According to PBEsol on r2SCAN+rVV10 geometries, an isolated slab with 10 metal-atom layers built from bulk P21/c ZrO$_2$ in the (110) orientation (bare) (remark: not checked against measurements) has a surface energy γ (mean of both faces) of 1.38 J/m², a total energy relative to the bulk m-phase (P21/c) of 330.7 meV per cation and a vacuum-level difference ΔE$_{vac}$ between the two sides (absolute value) of 0.00 eV.

At the PBE0-D3(BJ)/SMD//B3LYP-D4 level, water-induced Ge–O bond scission in aqueous GeCl$_3$-OGeH$_3$ (a molecular model of GeO$_2$) (3 further explicit waters, in pure water, associative path) (remark: this method missed its lab check; the vibrations don't confirm a saddle) shows a Gibbs energy of activation at 25 °C taken as the largest increase from the reactants or any preceding minimum of 42.0 kJ/mol and a log10 k (Eyring, per bond, k in s⁻¹, 25 °C, pure water) of 5.4.

At the ωB97M-V//ωB97X-D3(BJ) level, gaseous ZnCl(O2CH) (name: chloro(formato)zinc) shows a Zn 4s AO contribution to the excess-electron MO (optimized anion) of 57 %, a Cl 3p AO contribution to the excess-electron MO (optimized anion) of 11 %, an O 2p AO contribution to the excess-electron MO (optimized anion) of 8 %, a residual weight of the relaxed anion's extra-electron orbital after projecting out the occupied free-atom shells of 20 % and an excess-electron orbital RMS radius (optimised anion) of 2.0 Å.

According to optB88-vdW//rev-vdW-DF2, a Me-amd overlayer on the Ru(10$\bar{1}$5) surface (1.69 nm² cell, Me-amd: N,N'-dimethylacetamidinate) (remark: not checked against measurements; a forced packing, past saturation) has a ΔE$_f$ per adsorbate at θ = 4.7 nm⁻² (ref. CH$_4$(g), NH$_3$(g), H$_2$(g)) of 3.56 eV.